Computed values

| Crystal | Symmetry | Method | Result |
|---|---|---|---|
| epsilon-Au3In | - | r2SCAN meta-GGA | EFG tensor eigenvalue V_zz for In -3.99 ×10²¹ V/m²; quadrupole asymmetry parameter for indium 0.25; abs(C_Q) for In 74.4 MHz; max. NQR freq. (In) 12.3 MHz |
| Zr2RhPd5 | No. 55 | r2SCAN meta-GGA | electronic DOS at the Fermi energy 0.35 per eV per atom |
| Y2CuGe2O8 | No. 8 | r²SCAN+U | Ge 4p orbital occupancy per atom 0.9; normalized first moment of the occupied Ge 4p projected density of states about the VBM -4.42 eV; O 2p orbital occupancy per atom 5.0; normalized first moment of the occupied O 2p projected density of states about the VBM -2.67 eV |
| La2TiAu3Ge4 | P-4m2 | r2SCAN meta-GGA | unscreened plasma frequency 2.10 eV; RMS Fermi velocity 2.96 ×10⁵ m/s; figure of merit ρ_0λ 39.8 ×10⁻¹⁶ Ω m²; minimum plasma energy ħω_p 0.97 eV; ω_p,max 2.49 eV; resistivity × MFP along the best axis 29.5 ×10⁻¹⁶ Ω m² |